Simulation summary

When HfZrSeS5 (Pm, No. 6) is calculated with HSE06+D3(BJ), the calculated Eg is 1.79 eV.
When Sr2AuAsO6 (C2/m, No. 12) (-1.5% (010) biaxial strain) is calculated with MACE-MPA-0 (machine-learned potential), the E(ε) − E(0) is 3.433 meV per atom and the average in-plane stress (σxx + σyy)/2 (tensile > 0) is -2.692 GPa.
When ZrNbSi2Bi2 (P4mm, No. 99) (-1.2% uniaxial strain parallel to [001]) is calculated with r2SCAN (remark: doubtful), the density of states within about 0.2 eV of the Fermi energy is 0.312 states/eV per atom.
We ran PBEsol+DMFT on Fe5Ge (Cmmm, No. 65) and found that its largest screened d-shell local moment in the paramagnetic phase is 2.239 μ_B and its largest instantaneous d-shell moment m_inst is 2.565 μ_B.
We ran HSE06 on YCo2NiGa4 (R-3m, No. 166) (uniaxial [0001] strain of -1.5%, laterally clamped) and found that its calculated Eg is 0.00 eV.
When SrAg3 (P63/mmc, No. 194) is calculated with r2SCAN, the E − E(R-3m) is -18.31 meV per atom.
We ran LDA on Y4SeS2 (R-3m, No. 166) and found that its formation enthalpy is -1.89 eV/atom.
We ran PBEsol on SrCu6F8 (R-3, No. 148) (+0.75% (0001) biaxial strain) and found that its E(ε) − E(0) is 0.135 meV per atom and its average in-plane stress (σxx + σyy)/2 (tensile > 0) is 0.516 GPa.
We ran PET-OMAD-S (machine-learned potential) on MgAuCl3 (R-3, No. 148) and found that its formation enthalpy is -1.09 eV/atom.
When Co2Al (P63/mmc) is calculated with r2SCAN, the density of states within about 0.2 eV of the Fermi energy is 0.985 states/eV per atom, the degree of spin polarisation around EF is -65.98 % and the largest single-site spin moment (m_max) is 1.802 μ_B.
When manganese(III) sulfide (R-3c, No. 167) is calculated with r2SCAN, the density of states within about 0.2 eV of the Fermi energy is 0.471 states/eV per atom and the largest single-site spin moment (m_max) is 2.927 μ_B.
When K2MnGeF6 (R-3, No. 148) (-2% (0001) biaxial strain) is calculated with GW (G0W0@HSE06), the calculated Eg is 5.81 eV.
When UAg2Ge2 (I4/mmm) is calculated with LDA, the density of states within about 0.2 eV of the Fermi energy is 1.748 states/eV per atom, the degree of spin polarisation around EF is 74.45 % and the largest single-site spin moment (m_max) is 2.210 μ_B.
We ran PBEsol on Ni3Co (P63/mmc, No. 194) (-2.4% (0001) biaxial strain) and found that its mean atomic volume is 10.1 Å³/atom.
We ran r2SCAN on CaLa2ZrO6 (R-3, No. 148) and found that its mean atomic volume is 14.9 Å³/atom.
We ran PBEsol on Rb2LiRhF6 (Fm-3m) and found that its electron band mass is 2.64 m₀.
When hexagonal C40 titanium disilicide is calculated with HSE12s, the calculated Eg is 0.00 eV. In the lab, TiSi2 (face-centred orthorhombic, Fddd) shows a band gap of 0 eV (a metal, no gap).
When SrTiH4 (R-3m) is calculated with WC, the density of states within about 0.2 eV of the Fermi energy is 0.355 states/eV per atom.
We ran optPBE-vdW on Ta5WFe4 (P4/mmm, No. 123) (at 3 gigapascals) and found that its density of states within about 0.2 eV of the Fermi energy is 0.795 states/eV per atom, its degree of spin polarisation around EF is 51.52 % and its largest single-site spin moment (m_max) is 1.126 μ_B.
When RhTeBr (P3m1) is calculated with r2SCAN+rVV10, the formation enthalpy is -0.63 eV/atom.
When WNi2 (Cmcm, No. 63) (+2% (001) biaxial strain) is calculated with r2SCAN, the mean atomic volume is 12.5 Å³/atom.
When MgCd2Zn2O5 (I-4m2) (+1.6% biaxial strain in the (001) plane, other dimensions held) is calculated with r2SCAN, the median energy of optical transitions is 6.052 eV, the E(ε) − E(0) is 5.134 meV per atom and the average in-plane stress (σxx + σyy)/2 (tensile > 0) is 3.855 GPa.
We ran r2SCAN on HfZrTi2O8 (P-42m, No. 111) and found that its onset of the high-absorption region (α ≥ 10/μm) is 3.163 eV, its reflectance R at λ = 589 nm is 20.28 %, its index of refraction at 589 nm is 2.639, its Im(ñ) at 589 nm is 0.000, its index of refraction at 193 nm is 2.447 and its Im(ñ) at 193 nm is 1.289.
We ran OFR2 on Cs3KO8 (C2, No. 5) and found that its density of states within about 0.4 eV of the Fermi energy is 1.266 states/eV per atom.